Calculated properties

At the PBEsol level, ordered Zn0.5Hg0.5InF5 (space group P-1, triclinic) (remark: doubtful: the cell and its end members may not have kept one structure) shows a ZnInF5–HgInF5 mixing energy (C2/c endmembers as reference) of 19.57 meV/atom.